DFT results

Formula & System & Functional & Remark & Result \\
\hline
a-InGaZnO4 with 6.9 OH/nm² & etch step *Ga + *OH + HF(g) + NH3(g) → *Ga-F + H2O(g) + NH3(g) (HF turning OH into H2O, with NH3 as the proton's relay, with its F going to Ga), 1.16 nm² supercell & r2SCAN+rVV10 & one patch of a glass that a learned potential made; the surface is metastable, as it has a lower form & ZPVE correction to the pre-reaction co-adsorption energy of both molecules 0.14 eV; difference in zero-point vibrational energy between the separated products and the separated reactants 0.00 eV \\
Ge–Si bond oxidation in GeH(SiH3)F-SiH3 (SiGe model cluster) by aqueous HO2⁻ & 3 additional explicit water molecules, 1 M etchant, stepwise oxidation & ωB97M-V/C-PCM//B3LYP-D4 & this method missed its lab check; ωB97M-V's barriers for Ge and SiGe are far above those from measured etch rates & activation free energy at 25 °C (largest rise from the reactants or any earlier minimum, on or off the pathway) 42.4 kJ/mol; log10 of the Eyring rate constant per bond (s⁻¹) at 25 °C and 1 M etchant 5.4 \\